1. Ba₂TaNO₃ (Cmcm): DFT (LDA) (remark: doubtful) hole mass (harmonic mean over directions) 0.437 m_e